Calculated properties

- PS3Se4Y8 (R-3m): r2SCAN+SOC electronic density of states near the Fermi level (within about 0.4 eV) 0.370 states/eV per atom
- CrN5Ti2Zr2 (R3m): DFT (PBEsol) electronic density of states near the Fermi level (within about 0.4 eV) 0.369 states/eV per atom, spin polarization near EF -4.09 %, maximum local spin moment 1.907 μB
- FeMn4Ta5 (P4/mmm): DFT (PBEsol) (remark: doubtful) electronic density of states near the Fermi level (within about 0.2 eV) 0.389 states/eV per atom
- K3LaBr6 (R-3), Na substituting for K (site 1 of 2), 1 in 12: DFT (r2SCAN) unit cell dimension a 8.229 Å, c 20.43 Å, mean dopant–neighbour distance over the 6 closest atoms 3.079 Å, ΔV_atom/V_atom -2.408 %
- Nb5Mo (P4/mmm), Ti substituting for Nb (site 1 of 3), 1 in 20: DFT (PBEsol) electronic density of states near the Fermi level (within about 0.4 eV) 1.200 states/eV per atom
- GaInSe2 (Imm2): SevenNet-l3i5+D3(BJ) (machine-learned potential) (remark: without LO-TO splitting) ω_max(Γ) 265 cm^-1
- Ga3InSe2Te2 (P3m1): PBE0 calculated largest energy gap near the Fermi level 1.439 eV, calculated occupied-unoccupied gap 1.439 eV
- Ga7Te10 (R32), Al_Ga (site 1 of 3), 1 of 14 replaced: hybrid DFT (HSE06) calculated largest energy gap near the Fermi level 1.638 eV, calculated occupied-unoccupied gap 1.638 eV
- C5Si4W (R3m), Ga_Si (site 4 of 4), 1 of 16 replaced: DFT (PBEsol) (remark: doubtful: the cells may differ in a second way, such as a distortion that only some of them made, so their differences needn't come from the stated change) substitution energy 1.8 eV
- IrPtCuAl (F-43m), Fe substituting for Pt, 1 in 8: DFT (PBEsol) electronic density of states near the Fermi level (within about 0.4 eV) 0.464 states/eV per atom, spin polarization near EF -27.49 %, total spin moment per cell 3.568 μB, maximum local spin moment 2.682 μB
- Ce2InGe2 (P4/mbm): DFT (PBEsol) bulk modulus K 72 GPa
- In3Sc2Zn3 (Pmmm), Nb_Sc, 1 of 8 replaced: DFT (r2SCAN) electronic density of states near the Fermi level (within about 0.4 eV) 0.391 states/eV per atom